DFT results

| Compound | Space group | Case | Theory | Remark | Result |
|---|---|---|---|---|---|
| ZrTa3Al2 | Fmm2 | - | PET-OMAD-S (machine-learned potential) | - | Voigt–Reuss–Hill shear modulus 69.58 GPa; VRH Young's modulus 180.0 GPa; Poisson's ratio from the Hill-averaged bulk and shear moduli 0.294; aggregate compressional wave velocity V_P 4.691 km s⁻¹; transverse elastic wave velocity in the polycrystal 2.535 km s⁻¹; Debye temperature derived from elastic moduli 323.9 K |
| MnTiVO4 | Cm | +0.8% (010) biaxial strain | DFT (PBEsol) | - | distance from oxygen to the furthest atom in its first coordination sphere 2.130 Å; relative change in the (010) interplanar spacing -0.605 % |
| CaTiGeO5 | C2/c | - | MACE-MPA-0 (machine-learned potential) | - | enthalpy of formation -2.8 eV/atom |
| BiSb (bismuth antimonide) | R3m | - | DFT (PBEsol) | - | theoretical E_g 0.0 eV |
| VFeCoGa | F-43m | under uniaxial strain of -1.6% in the [001] direction | MS1 | - | N(E) within ~0.2 eV of E_F 0.463 states/eV per atom; mean magnitude of the group velocity on the Fermi surface 2.081 10⁵ m/s; spin polarization near the Fermi level 99.38 %; largest local magnetic moment (spin contribution) 0.793 μB; strain-induced change in total energy 0.065 meV per atom; applied uniaxial stress (σ > 0 for tension) 0.247 GPa |
| NbMo2CrN2 | P4mm | +3% (001) biaxial strain | HSE06 hybrid DFT | doubtful | largest local magnetic moment (spin contribution) 2.974 μB |
| Sr2CuO2ClI | I4mm | - | r2SCAN meta-GGA | - | atomic volume 21 Å³ per atom |
| MgZn2Te3 | Imm2 | - | DFT (PBEsol) | - | atomic volume 30 Å³ per atom |
| CsNaInBi | R3m | - | r2SCAN meta-GGA | - | mass density 4.729 g/cm3; mean nearest-neighbor separation 3.352 Å; cell parameter a 5.250 Å; lattice parameter c 21.17 Å; average distance from the In site to its 6 nearest neighbors 3.361 Å |
| YCo | Cmcm | -1% uniaxial strain along [100] | DFT (PBEsol) | - | atomic volume 19 Å³ per atom |
| ordered Sr0.5Ca0.5Mg2O3 | C2/m | +1.5% (001) biaxial strain | HSE06 hybrid DFT | - | theoretical E_g 4.8 eV |
| MnB4 | Pnnm | +2.25% uniaxial strain along [100] | r2SCAN+rVV10 | - | net magnetic moment μ 0.1 μB per atom |
| KAuCdSe2 | P2/c | - | DFT (PBEsol) | - | bulk modulus 21 GPa |
| InGa3Al2N6 | R3 | - | PBEsol+D3 | doubtful: it includes the strain energy of another functional's geometry | enthalpy of formation -1.0 eV/atom |
| Lu2Pt2O7 | Fd-3m | - | HSE06 hybrid DFT | - | threshold energy for strong absorption (10 per micrometer) 4.511 eV; reflectance R at λ = 589 nm 17.76 %; n(589 nm) 2.457; Im(ñ) at 589 nm 0.000; n(193 nm) 1.839; Im(ñ) at 193 nm 1.500 |
| FePt2Ag | P4/mmm | - | PET-OMat-S (machine-learned potential) | - | enthalpy of formation -0.2 eV/atom |
| WTa2Si2C5 | R3m | - | DFT (PBEsol) | - | N(E) within ~0.2 eV of E_F 0.385 states/eV per atom |
| RbCdCl2Br | P4/mmm | - | PET-OMAD-S+D3(BJ) (machine-learned potential) | - | C44 9.51 GPa; Poisson's ratio from the Hill-averaged bulk and shear moduli 0.316; aggregate compressional wave velocity V_P 3.676 km s⁻¹; transverse elastic wave velocity in the polycrystal 1.908 km s⁻¹; Debye temperature derived from elastic moduli 208.7 K |
| AgPtAu6 | I4/mmm | +2.25% biaxial strain in the (110) plane | DFT-LDA | doubtful | N(E) within ~0.2 eV of E_F 0.318 states/eV per atom |
| Hf3Ta2WN6 | P3m1 | under uniaxial strain of -3% in the [11-20] direction | DFT (PBEsol) | - | N(E) within ~0.4 eV of E_F 0.298 states/eV per atom; strain-induced change in total energy 15.12 meV per atom; applied uniaxial stress (σ > 0 for tension) -15.42 GPa |
| C2H4N2S2 | P21/c | - | rVV10 | doubtful | orientationally averaged effective hole mass (harmonic average) 2.472 m_e |
| Mn3Fe3PdNi | Cmme | - | MACE-MPA-0 (machine-learned potential) | - | Voigt–Reuss–Hill shear modulus 46.40 GPa; VRH Young's modulus 125.2 GPa; highest Gamma-point phonon wavenumber of the calculated cell 267.6 cm⁻¹; configurational energy (C2/m ordering taken as zero) -13.31 meV per atom; Poisson's ratio from the Hill-averaged bulk and shear moduli 0.348; aggregate compressional wave velocity V_P 4.966 km s⁻¹ |
| Ti2ZrSe5Te | P3m1 | - | rMS-RPBEl | - | N(E) within ~0.2 eV of E_F 0.228 states/eV per atom |
| ordered HfW0.5Mo0.5Cr | C2/m | - | r2SCAN meta-GGA | - | mass density 12.57 g/cm3; mean nearest-neighbor separation 2.711 Å; cell parameter a 8.950 Å; unit cell dimension b 5.115 Å; lattice parameter c 5.273 Å; angle β between the conventional lattice vectors a and c 125.8 ° |
| ordered Cd0.25Hg0.25Zn0.5S | I-42m | - | HLE17 | - | orientationally averaged effective hole mass (harmonic average) 0.456 m_e |
| SrLa2HfO6 | R-3 | - | r2SCAN meta-GGA | - | Debye temperature derived from elastic moduli 372.6 K |
| Mn2IrO4 | P2/m | - | r2SCAN meta-GGA | - | Voigt–Reuss–Hill shear modulus 54.29 GPa; VRH Young's modulus 145.1 GPa; largest local magnetic moment (spin contribution) 4.356 μB; Poisson's ratio from the Hill-averaged bulk and shear moduli 0.336; aggregate compressional wave velocity V_P 5.312 km s⁻¹; transverse elastic wave velocity in the polycrystal 2.638 km s⁻¹ |
| Ta3Y2S6 | R32 | - | PET-MAD-S 1.6 (machine-learned potential) | - | enthalpy of formation -1.5 eV/atom |
| V3W2Al | P4/mmm | - | RPA@r2SCAN | - | enthalpy of formation -0.1 eV/atom |
| TiNi5 | C2/m | - | r2SCAN-L | doubtful: it includes the strain energy of another functional's geometry | enthalpy of formation -0.3 eV/atom |
| W6PtRh | P4/mmm | -2% uniaxial strain along [001] | PET-OMat-S (machine-learned potential) | - | atomic volume 16 Å³ per atom |
| Sc2NAs | R-3m | - | DFT (PBEsol) | - | enthalpy of formation -1.5 eV/atom |